Q: What does r2SCAN+rVV10 give for Ti(OMe)4 adsorbed on bare NiSi(010), in the setting Pnma, whose b is the shortest axis (coverage 0.89 per nm², intact) (remark: partly dissociated, with a bond stretched by over 18%; the thin slab distorts; the surface is metastable, as it has a lower form)?
A: The q_ads (Bader, net) is -1.10 e and the adsorption-induced work function change is -1.56 eV.

Task: estimate the DFT (r2SCAN) result for vanadium replacing Y in cubic yttrium(III) oxide (on the 24d site with 6 O neighbours at a mean 2.28 Å) (remark: this charge state isn't settled).
Answer: dNN(V–O) at q = +3 1.76 angstrom and displacement of V from the lattice site in charge state +3 0.23 angstrom

Q: What does rev-vdW-DF2 give for the band of the symmetric N-C stretch of CH3 bonded to N (mixed with the rock of CH3 bonded to N; one mode per cell) at the reacting site after the step SiMe3(NMe2) → SiMe3* + NMe2* on adsorbate-free monoclinic HfO2(-111) (1.3 nm² cell) (remark: the product may have lower forms)?
A: The avg. bond length (stretching bonds) is 1.482 angstrom.

Task: estimate the ωB97M(2)//PBE0-D3(BJ) result for gaseous RhF5.
Answer: energy of the broken-symmetry singlet relative to the triplet 24.6 kJ/mol and energy of the quintet relative to the triplet 50.7 kJ/mol